First-principles data

gaseous Sb(OH)(OiPr)2, name: hydroxodiisopropoxoantimony / binary-encounter-Bethe (BEB) theory on G0W0 levels//ωB97X-D3(BJ) (remark: not checked against measurements) / electron-impact ionization rate coefficient (Maxwellian electrons, kT = 2 eV) 4.7e-16 m³/s / electron-impact ionization rate coefficient (Maxwellian electrons, kT = 3 eV) 4.4e-15 m³/s / electron-impact ionization rate coefficient (Maxwellian electrons, kT = 5 eV) 3.1e-14 m³/s / electron-impact ionization rate coefficient (Maxwellian electrons, kT = 10 eV) 1.8e-13 m³/s
bare Pt(111), O atom (in C12H9Co2O6; bonded to C; O-C 1.17 Å; one of 4 alike) of reacted dicobalt hexacarbonyl tert-butylacetylene (split into C12H9Co2O6 (on Pt) and H (on Pt)), coverage 0.94 per nm² / PBEsol ΔSCF on r²SCAN+rVV10 geometries (remark: not checked against measurements; other products may be lower) / core-level O 1s binding-energy shift (relative to O bonded to C in gaseous CCTBA, after adding the adsorbate-free surface's work function) -2.61 eV
Ar at the Cu(111)/TiN(111) coincidence interface with N-terminated TiN, area per solute 0.66 nm², supercell with 4:3 surface cells, rotation angle 30°, in-plane strains in TiN of -2.4% and -2.4% / DFT (r2SCAN) (remark: not checked against measurements; an idealized interface, with no sites tried inside the TiN) / free-surface segregation energy from a substitutional site in bulk Cu (negative if bound) (solute on the Cu fracture surface) -6.03 eV
bixbyite In2O3 (space group Ia-3), Os on In's site, on the In site with 6 O neighbours at a mean 2.18 Å, net spin 2 μB at charge +3 and 3 μB at charge +2, in a metastable form at charge +3 / DFT (r2SCAN) (remark: one charge would lose its carrier to a band) / mass-weighted displacement ΔQ between the charge states (+3/+2) 1.59 amu^½ Å / largest displacement of an atom between the charge states (+3/+2) 0.11 Å
Al-doped α-Ga₂O₃ (space group R-3c), 1.56% Al on the Ga sublattice, 6.5×10²⁰ cm⁻³, without spin-orbit coupling, periodic arrangement of neutral dopant atoms, undoped bulk r2SCAN cell dimensions / TASK on r²SCAN geometries (remark: not checked against measurements) / number of free carriers per dopant in the host's bands 0.00
the reaction SiH3N(C(CH3)(NCH(CH3)2))(CH(CH3)2)* → SiH2N(C(CH3)(NCH(CH3)2))(CH(CH3)2)* + H* on Ni/Si-terminated NiSi(111) / rev-vdW-DF2 (remark: this method missed its lab check; a lower, chelated state may have been missed) / activation barrier from the adsorbed reactant 0.21 eV
Ru (space group P6₃/mmc), Ti_Ru-H_i pair, periodic simulation cell of 96 sites / RPBE on rescaled r²SCAN geometries (remark: not checked against measurements; only an order of magnitude, with no vibrational entropy) / log10 of the equilibrium pairing constant (the pairs' concentration over the product of the lone atoms', all per host atom, in dilute solution at 100 °C) 2.8 / log10 of the equilibrium pairing constant (the pairs' concentration over the product of the lone atoms', all per host atom, in dilute solution at 400 °C) 2.0
interstitial O near the a-HfO₂/a-In₂O₃ interface, in amorphous HfO₂, 0.3 Å away from interface 2, relaxed coordination 1 × Hf + 2 × O in charge state +2 and 3 × Hf in charge state -2 / DFT (r2SCAN) (remark: one site in one model; one charge is only metastable; the glass itself may hold the carrier; the same calculation in HSE06 missed its lab check) / transition level above valence band of amorphous In2O3 (+1/0) -0.26 eV
fluorinated (110)-oriented rutile SnO₂ with a surface fluorine concentration of 9.3 atoms nm⁻², reaction Sn(SCH3)3* + F* → Sn vacancy + SnF(SCH3)3(g) at a top Sn atom (originally bonded to 5 O and 1 F), 1.29 nm² slab cell / RPBE//r²SCAN+rVV10 (remark: not checked against measurements; a state may be metastable; sensitive to the slab's thickness) / desorption energy of the etch product 0.82 eV
CoH adsorbed on the Co/Si termination of CoSi₂(110) / RPBE//rev-vdW-DF2 (remark: the same calculation in rev-vdW-DF2 missed its lab check) / formation energy (against Co(s) and H2(g)) -1.25 eV
grain boundary diffusion of Hf along the Σ5 (210)[001] symmetric tilt grain boundary in fcc Ir / DFT (r2SCAN) (remark: this method missed its lab check; may depend on the cell's width) / migration barrier of the Hf interstitial or interstitialcy (along [1-20]) 3.01 eV
Rh (space group Fm3̄m), under (110)[11̄0] shear, all other stress components relaxed / RPBE (remark: the same calculation in r2SCAN missed its lab check; in r2SCAN an instability sets in before the peak) / ideal shear strength (first peak of the true stress) 16.9 GPa
an extra Ge atom in amorphous W2C, relaxed from the largest voids, mean over sites / DFT (r2SCAN) (remark: not checked against measurements; a learned potential made the glass; an estimate, as the glass settled further at some sites) / solution energy (against bulk Ge) 1.08 eV
4H-SiC, Alᵢ, 4H polytype, +1 charge state, defect concentration 1×10²⁰ cm⁻³, free-carrier scattering neglected, directionally averaged / HSE06 (partly with r²SCAN force constants) + T-matrix and Boltzmann transport (remark: the same calculation in r2SCAN missed its lab check on dopants that give free carriers; the defect's scattering is probably a little low; from a small supercell, whose images affect the defect strongly) / lattice thermal conductivity at 200 K 376 W/(m K) / lattice thermal conductivity at 400 K 153 W/(m K) / lattice thermal conductivity at 600 K 103 W/(m K)
reaction SiH2Cl2* → SiH2Cl* + Cl* on Si-terminated IrSi(011) (axes b < a < c) precovered with 4.4 PF3 per nm², slab cell with a surface area of 1.57 nm² / optB88-vdW//rev-vdW-DF2 (remark: not checked against measurements) / reaction energy (each species adsorbed separately) -0.41 eV
Al2Sc (space group Fd-3m), interstitial N next to a vacancy of Al / RPBE + defect scattering theory (remark: not checked against measurements) / residual resistivity in the dilute limit 39.0 μΩ cm per at.%
GeSe glass, reaction Ge-Se + H2O → Ge-OH + H-Se of one molecule with one Ge-Se bond, at one 2.47 Å bond picked as typical, with the attacked Ge bonded to 2 Se and 2 Ge, and the leaving Se to 3 Ge at angles of 111° and 116° to the bond / r²SCAN+rVV10 (remark: this method missed its lab check on reaction energies; a learned potential made the glass) / reaction energy (from the free gas and the empty glass, negative if favourable) 1.00 eV
cubic diamond (C), substitutional vanadium, charge -1, spin 1, about Td symmetry, nucleus: V with 12 C at 1.82 to 2.57 Å, part of the defect and with the most spin / PBEsol on HSE06 geometries / net spin on the atom (in its Voronoi cell) 1.528 electrons
the reaction HCOOH* → CHOH* + O* on Mo(110) precovered with 5.3 I per nm², 1.12 nm² cell / harmonic transition-state theory on RPBE//rev-vdW-DF2 (remark: any barrier to entering the layer is left out) / log10 of the reaction probability per collision from the gas (300 °C, if the layer doesn't block it) -9.4
non-crystalline Ga-Zn oxide of metal composition Ga:Zn = 1:1, Ga atom (neighbours O at 1.85, 1.89, 1.96 and 2.24 Å; H at 1.60 Å; nearest metal Ga at 2.89 Å; 1.6 Å from the defect) at an O vacancy holding one H (charge +1; as H on metal; the missing O was bonded to 2 Ga and 1 Zn; nearest metals Ga at 1.8 Å, Zn at 2.0 Å, Ga at 3.1 Å, Ga at 3.5 Å and Zn at 3.6 Å) / HSE06 on r²SCAN geometries (remark: such values missed their lab check; a learned potential made the glass) / quadrupole coupling C_Q of ⁷¹Ga 20.8 MHz / field-gradient asymmetry η 0.58
the reaction Ni(CH2CHCH2)Cp(g) + 5 AlH3(N(CH3)3)(g) → NiAl3(s) + AlH2(CH2CHCH2)(g) + AlCp(g) + 5 N(CH3)3(g) + 13/2 H2(g) / r²SCAN+rVV10//rev-vdW-DF2 (remark: this method missed its lab check, putting depositions too far uphill) / electronic reaction energy -0.12 eV / reaction free energy with each gas at 1 bar (200 °C) -4.91 eV / reaction free energy with each gas at 1 bar (300 °C) -5.83 eV / reaction free energy with each gas at 1 bar (400 °C) -6.76 eV
Co (space group Fm3̄m), atomic chlorine adsorbed on the (111) surface, surface: vicinal (332) (unreconstructed), step: B (close-packed, triangular microfacet), terrace width: 11.3 Å, coverage: 1 Cl/7.3 Å of step, site: mid-terrace fcc hollow, coordination: 3 Co_terrace / DFT (PBEsol) (remark: not checked against measurements) / energy relative to its best terrace site 0.00 eV
Ru-substituted Mo site at the tetragonal MoSi₂(110)–β-Si₃N₄(0001) coincidence-lattice interface, area per solute 0.53 nm², supercell with 3:1 surface cells, rotation angle 29.9°, in-plane strains in Si₃N₄ of 3.1% and 2.8% / DFT (PBEsol) (remark: the same calculation in r2SCAN missed its lab check; an idealized interface, with no sites tried inside the Si3N4; the fracture surfaces are metastable) / Rice-Wang change in the work of separation per solute atom (negative if embrittling) (solute on the MoSi2 fracture surface) 0.65 eV
monoclinic (P21/c) Hf0.75Zr0.25O2 with Ti on 6.25% of the cation sites, stress-free, one quasi-random Hf23Zr7Ti2O64 cell / DFT (r2SCAN) (remark: not checked against measurements) / shortest edge of the pseudocubic cell 5.105 Å / middle edge of the pseudocubic cell 5.173 Å / longest edge of the pseudocubic cell 5.294 Å
an As vacancy near the interface of pseudomorphic Al0.25Ga0.75As on GaAs(001), 0.7 Å into the GaAs from interface 1, at a site bonded to 4 Ga / hybrid DFT (HSE06) (remark: one site in one model; a metastable level; the defect moves or rebonds away from this site; not converged with the cell's size; this method missed its lab check; includes rebonding) / vertical level above valence band of GaAs (charge -1 to -2) 1.62 eV / relaxation energy after the vertical transition (charge -1 to -2) 0.42 eV / vertical level above valence band of GaAs (charge -2 to -1) 0.38 eV / relaxation energy after the vertical transition (charge -2 to -1) 0.82 eV / mass-weighted displacement ΔQ between the charge states (-1/-2) 18.9 amu^½ Å
amorphous indium gallium zinc oxide with an atomic ratio of In:Ga:Zn = 2:1:3, O atom (of a hydroxyl; neighbours Zn at 1.97 Å (which has 4 O), In at 2.14 Å (6 O); H at 1.004 Å; 1.0 Å from the defect) at interstitial H (charge -1; as a hydroxyl; nearest metals Zn at 2.3 Å, In at 2.5 Å, Zn at 2.6 Å, In at 2.8 Å and In at 2.8 Å) / DFT (r2SCAN) (remark: such values missed their lab check; a learned potential made the glass; it may ionize in a larger cell; metals trap two of the electrons, and in HSE06 such forms are almost never as stable as charge +1) / quadrupole coupling C_Q of ¹⁷O 5.23 MHz / field-gradient asymmetry η 0.14
vacuum-separated HfO₂ (101) slab containing 6 cation planes and constructed from the tetragonal structure (space group P42/nmc), indexed on a 3.6 × 3.6 × 5.2 Å cell, with 2 H2O taken up on each face, doped with 1 Si for Hf per 45 Å² cell, dopants in the middle layers / r²SCAN+rVV10 (remark: not checked against measurements) / mean effective coordination number of Si 4.0 / mean bond length of Si 1.688 Å / mean Bader charge of Si 3.20 e / mean change in the bond vectors far from the dopants 0.08 Å
NbB₂ (space group P6/mmm), Ga_B / DFT (r2SCAN) (remark: not checked against measurements; the ideal crystal is unstable in this method) / solution energy (against bulk Ga and bulk B) 3.50 eV
atomic N adsorbed on bare ZrN(100), coverage 0.73 per nm² / vdW-DF2 / shortest bond from adsorbate N to surface Zr 2.03 Å
free-standing (111) slab of polar orthorhombic (Pca21) Hf₀.₅Zr₀.₅O₂ with 6 cation layers, polar axis c, Hf and Zr in alternate planes, with 1 × (OH⁻ added on the positive face and H⁺ added on the negative face), doped with 1 Ti for Hf per 45 Å² cell, dopants in the outermost cation layer at the polarization's negative face / LDA on r²SCAN+rVV10 geometries (remark: the same calculation in r2SCAN+rVV10 missed its lab check) / segregation energy from the film's middle (negative if favorable) -0.257 eV per Ti
baddeleyite (ZrO₂), Nᵢ, net magnetization 0 μB (q = +3), 1 μB (q = +2) / DD-r²SCAN (remark: such values missed their lab check) / emission width at 0 K (electron capture at charge +3) 0.66 eV
Al₀.₇₅Sc₀.₂₅N in the layered hexagonal phase constrained to stay flat, with As replacing 2.08% of the anions, cell and ions relaxed to zero stress, single Al₃₆Sc₁₂N₄₇As SQS cell / DFT-LDA (remark: the same calculation in HSE06 missed its lab check) / computed band gap (counting any defect levels) 1.32 eV